Computed values

r²SCAN+D3(BJ) run on Zr5VNb6 [#44] (remark: doubtful: it includes the strain energy of another functional's geometry) finished: ΔH_mix relative to VNb (Fd-3m) and ZrNb (Fd-3m) = 6.851 meV per atom